Computed values

Compound; Space group; System; Method; Remark; Result
Ge2Si3; Cm; -; DFT-LDA; -; "computed widest band gap in the vicinity of the Fermi level 0.490 eV; computed energy gap between occupied and unoccupied states 0.490 eV"
FeNiZn2; P4/mmm, No. 123; (110) slab, 3.7 Å thick; DFT (PBEsol); -; total magnetic moment per atom 0.58 Bohr magnetons per atom
LiLa2FeO6; R-3; Y substituting for La, 1 in 8; r2SCAN meta-GGA; not the ground state; energy of substitution 0.40 eV
SrCa2ZnN; Pmmm; O substituting for N, 1 in 6; HSE06 hybrid DFT; -; density of electronic states g(E) within roughly 0.4 eV on either side of the Fermi level 0.515 states/eV per atom
Hf2Zr2S7Se; Cm, No. 8; -; PET-OMAD-S+D3(BJ) (machine-learned potential); -; "VRH shear modulus G 32.60 GPa; Hill-averaged Young's modulus 79.95 GPa; VRH Poisson's ratio 0.226"
MgWRh2; P4/mmm, No. 123; -; DFT (PBEsol); -; "density of electronic states g(E) within roughly 0.2 eV on either side of the Fermi level 0.607 states/eV per atom; mean magnitude of the group velocity on the Fermi surface 5.587 10⁵ m/s; VRH shear modulus G 100.5 GPa; Hill-averaged Young's modulus 254.1 GPa; elastic stiffness coefficient c11 370.3 GPa; elastic stiffness coefficient c12 85.77 GPa"
Pt4NiAu; P4/mmm, No. 123; neutral Pt vacancy (next to 4 Ni and 8 Pt), 24-atom supercell, elemental reference states; DFT (PBEsol); -; E_f 1.44 eV
BaLaNO; Pmc2_1, No. 26; -; r²SCAN0; -; "computed widest band gap in the vicinity of the Fermi level 2.871 eV; computed energy gap between occupied and unoccupied states 2.871 eV"
SrBiVO5; P-1, No. 2; -; PET-OMat-S+D3(BJ) (machine-learned potential); -; incompressibility 40 GPa
NiSeS; -; N substituting for S in a sheet, x_N = 12.5%; OFR2; -; density of electronic states g(E) within roughly 0.4 eV on either side of the Fermi level 0.497 states/eV per atom
LiSbS; P2_1/m, No. 11; (010) slab, 19.6 Å thick; N12; -; computed band gap E_g 0.00 eV
Zr6CoRu3Sn6; P-6, No. 174; -; r2SCAN meta-GGA; -; "density ρ 8.476 g/cc; mean NN distance 2.802 Å; lattice parameter along the a axis 7.435 Å; unit cell dimension c 6.637 Å; average distance from Co to its 9 nearest neighbors 2.791 Å; average distance from Ru to its 9 nearest neighbors 2.821 Å"
Co3Cu5; R-3m, No. 166; (11-20) slab, 3.7 Å thick; r2SCAN meta-GGA; -; surface energy σ 2.13 J/m2
Pb7S2Se5; C2/m, No. 12; P substituting for S, 1 out of 6; r²SCAN+SOC; doubtful: it includes the strain energy of another functional's geometry; energy of substitution 1.79 eV
Y6ZnTe3S2; C2/m, No. 12; Cl substituting for S, 1 out of 6; HSE06 hybrid DFT; -; energy of substitution 1.64 eV
Cs2PuO2Cl4; C2/m; N substituting for O, 25% N; HSE06 hybrid DFT; doubtful; computed widest band gap in the vicinity of the Fermi level 2.408 eV
Pd2InSb; P2_1/c, No. 14; (001) slab, 15.4 Å thick; N12; -; electron work function 4.04 eV
MgNi4P2; P4_2/mnm, No. 136; Cd substituting for Mg, 1 out of 4; v2-sregTM; -; density of electronic states g(E) within roughly 0.4 eV on either side of the Fermi level 0.544 states/eV per atom
Cu4BiP10; R3m, No. 160; neutral P vacancy (site 2 of 4), 30 atoms/cell; DFT (PBEsol); -; density of electronic states g(E) within roughly 0.4 eV on either side of the Fermi level 0.223 states/eV per atom
Ti2TaSb; P42/mmc; neutral Sb vacancy, 32-atom cell; r2SCAN meta-GGA; -; "mean radial displacement of the defect's first coordination shell (positive outward) -0.003 Å; displacement d_max of the most displaced host atom 0.052 Å"
Cr6GaAs; Pm-3, No. 200; Si substituting for Ga, 1 out of 4; DFT (PBEsol); -; density of electronic states g(E) within roughly 0.4 eV on either side of the Fermi level 0.759 states/eV per atom
Si2Te2I; P-1, No. 2; free-standing 2D crystal, 2-layer stack; r²SCAN+D3(BJ); -; cleavage energy 0.19 J/m2
ordered AlAs0.2Sb0.8; Imm2, No. 44; -; DFT (PBEsol); without LO-TO splitting; highest phonon wavenumber at q = 0 (without LO–TO splitting) 337 cm-1
Y3Sc5N8; C2/m, No. 12; neutral Cu in an interstitial position, 32-atom supercell, elemental reference states; DFT-LDA; doubtful: it includes the strain energy of another functional's geometry; E_f 3.45 eV
Al6As5Sb; P-4m2, No. 115; P substituting for As (site 3 of 3), 1 out of 20; HSE06 hybrid DFT; doubtful: it includes the strain energy of another functional's geometry; energy of substitution -0.13 eV
Cu2HgSnS4; I-42m; -; DFT-LDA; -; computed energy gap between occupied and unoccupied states 0.038 eV
Ba2AgCu; P2_1/m, No. 11; (010) slab, 6.9 Å thick; HSE06 hybrid DFT; -; computed band gap E_g 0.00 eV
InGa5P6; P-4m2; neutral Cu interstitial, 24-atom cell, from the pure elements; r2SCAN meta-GGA; -; E_f 2.30 eV
Zr2TaNbSe4Te4; C2/m, No. 12; -; PET-OMAD-S (machine-learned potential); doubtful: it includes the strain energy of another functional's geometry; energy relative to the composition-weighted average of ZrTaSe2Te2 and ZrNbSe2Te2 in their P-3m1 forms -0.116 meV per atom
CsSnFBr2; P2_1/m, No. 11; (010) slab, 6.6 Å thick; optB88-vdW; doubtful: it includes the strain energy of another functional's geometry; surface energy σ 0.41 J/m2
Cs3RbK2Bi2; P3m1; neutral F interstitial, 32-atom cell, from the pure elements; BEEF-vdW; doubtful: it includes the strain energy of another functional's geometry; E_f -4.84 eV
ScAlN2; P2/m; Cd substituting for Al (site 2 of 2), 1 in 6; r2SCAN meta-GGA; doubtful: the moment doesn't fit the electron count, so bands are partly filled on this k-mesh; "net spin magnetic moment per cell 0.659 μB; maximum local spin moment 0.113 μB"